{"compound": "Hg2U (11-20) surface", "space_group": "P6/mmm", "system": "10.1 Å thick film", "method": "r²SCAN", "magnetic moment per atom [μB per atom]": 1.15}
{"compound": "MgAuSb", "system": "(110) film, about 11 Å thick (on the ordered crystal's own axes), with Zn for the outermost Mg", "method": "r²SCAN", "calculated VBM–CBM gap [eV]": 0.00}
{"compound": "NiPd3Si4", "space_group": "Pm", "system": "Ge substituting for Si (site 2 of 4), substituted fraction x = 1/16", "method": "GGA-PBEsol", "electronic density of states near the Fermi level (within about 0.4 eV) [states/eV per atom]": 0.292}
{"compound": "Rb2As3", "space_group": "Fmmm", "method": "GGA-PBEsol", "calculated largest eigenvalue gap in the neighborhood of the Fermi level [eV]": 0.332, "calculated energy separation between the highest filled and lowest empty states [eV]": 0.332}
{"compound": "TaAl2C2", "space_group": "P63/mmc", "system": "neutral Al-on-Ta antisite, 40-atom cell, from the pure elements", "method": "PET-MAD-S 1.6 (machine-learned potential)", "ΔE_f [eV]": 0.29}
{"compound": "indium monotelluride", "space_group": "Pnnm", "method": "GGA-PBEsol", "formation energy from the elements [eV per atom]": -0.27, "experiment": "InTe (I4/mcm): formation enthalpy = -0.373 eV/atom (298 K)"}
{"compound": "HfSiS", "space_group": "P4/nmm", "method": "MS2", "calculated energy separation between the highest filled and lowest empty states [eV]": 0.000}
{"compound": "SnGe6STe6", "space_group": "Cm", "system": "neutral Ge vacancy (site 3 of 6), 42-atom cell, from the pure elements", "method": "LDA", "remark": "doubtful: it includes the strain energy of another functional's geometry", "ΔE_f [eV]": 0.96}
{"compound": "MgCdSSe", "space_group": "Pmn21", "system": "(110) surface, 10.8 Å film", "method": "HSE", "electron affinity (EA) [eV]": 3.67}
{"compound": "O1-nickel dioxide", "system": "Cd substituting for Ni, dopant: Cd, 16.7%", "method": "rVV10", "calculated energy separation between the highest filled and lowest empty states [eV]": 0.096}
{"compound": "SnCuNb (010) surface", "space_group": "Pnma", "system": "7.8 Å thick film", "method": "GGA-PBEsol", "electronic density of states near the Fermi level (within about 0.2 eV) [states/eV per atom]": 0.570}
{"compound": "MoW2SiC4", "space_group": "P3m1", "method": "r²SCAN", "formation energy from the elements [eV per atom]": 0.33}
{"compound": "iridium tetrafluoride", "space_group": "Fdd2", "method": "SevenNet-l3i5 (machine-learned potential)", "formation energy from the elements [eV per atom]": -1.40}
{"compound": "CrCu4Se4", "space_group": "I-42m", "system": "Mo substituting for Cr, substituted fraction x = 1/4", "method": "HSE12", "total spin moment per cell [μ_B]": 8, "maximum spin magnetic moment on a single atom [μ_B]": 3.265}
{"compound": "Rh6HfSi4", "space_group": "P-6m2", "system": "Ru substituting for Rh (5-fold site), substituted fraction x = 1/18", "method": "r²SCAN+rVV10", "ΔE_sub [eV]": 0.58}
{"compound": "Ga2AlInAs2Sb2", "space_group": "Cm", "method": "PET-OMat-S (machine-learned potential)", "bulk modulus K [GPa]": 49}
{"compound": "ZrBr2I2", "space_group": "C2/c", "system": "neutral interstitial Br, periodic cell with 30 atoms", "method": "r²SCAN+D3(BJ)", "total spin moment per cell [μ_B]": 1, "maximum spin magnetic moment on a single atom [μ_B]": 0.352}
{"compound": "RuMgSi4", "space_group": "Fmmm", "system": "neutral Mg vacancy, periodic cell with 24 atoms", "method": "MN12-L", "electronic density of states near the Fermi level (within about 0.4 eV) [states/eV per atom]": 0.214}
{"compound": "Cd2MgS3", "space_group": "P3m1", "system": "neutral S vacancy (next to 4 Cd), pure-element reservoirs, 24-atom supercell", "method": "r²SCAN", "ΔE_f [eV]": 3.09}
{"compound": "ordered Sb2S0.5Te2.5", "system": "neutral Sb vacancy (site 3 of 4) in a sheet, pure-element reservoirs, 20-atom supercell", "method": "GGA-PBEsol", "remark": "doubtful", "ΔE_f [eV]": 2.08}
{"compound": "D019 trititanium aluminide (10-10) surface", "system": "9.9 Å thick film", "method": "r²SCAN", "work function φ [eV]": 3.39}
{"compound": "ordered TaSe0.75S1.25", "space_group": "Cm", "method": "HSEsol", "electronic density of states near the Fermi level (within about 0.4 eV) [states/eV per atom]": 0.366}
{"compound": "Ni2PdRhGe2", "space_group": "P4mm", "system": "neutral Pd-on-Ge antisite (next to 4 Ni, 4 Pd and 1 Rh), periodic cell with 24 atoms", "method": "GGA-PBEsol", "electronic density of states near the Fermi level (within about 0.4 eV) [states/eV per atom]": 0.727}
{"compound": "Mo5W7 (100) surface", "space_group": "C2/m", "system": "13.3 Å thick film", "method": "EAM (force field)", "surface energy γ [J/m²]": 2.34}
{"compound": "Li5CuO4", "space_group": "C2/m", "method": "GGA-PBEsol", "lowest zone-center optical phonon frequency (negative if imaginary) [1/cm]": 244.2}
{"compound": "GaSc5N6 (010) surface", "space_group": "C2/m", "system": "14.1 Å thick film", "method": "LDA", "calculated E_g^dir [eV]": 0.589}
{"compound": "VMo3Te8", "space_group": "P-6m2", "method": "r²SCAN", "maximum spin magnetic moment on a single atom [μ_B]": 1.240}
{"compound": "infinite-layer FeCaO2", "space_group": "P4/mmm", "method": "EV93", "calculated VBM–CBM gap [eV]": 0.00}
{"compound": "Pt4TiSe5Te5", "space_group": "P3m1", "method": "rVV10", "formation energy from the elements [eV per atom]": -0.42}
{"compound": "GaMn6V5", "space_group": "C2/m", "system": "Ta substituting for vanadium (site 2 of 3), substituted fraction x = 1/10", "method": "r²SCAN+rVV10", "remark": "doubtful: it includes the strain energy of another functional's geometry", "ΔE_sub [eV]": 0.82}
{"compound": "IrCuS2", "system": "thin (11-20)-oriented layer, thickness: approx. 14 Å, indexing: ordered cell, substitution: Rh for outermost Ir", "method": "r²SCAN", "VBM depth below vacuum [eV]": 5.45}
{"compound": "SbTe", "space_group": "P-3m1", "system": "Re substituting for Sb (site 2 of 3), substituted fraction x = 1/18", "method": "r²SCAN+rVV10", "remark": "doubtful", "total spin moment per cell [μ_B]": 0.498, "maximum spin magnetic moment on a single atom [μ_B]": 0.279}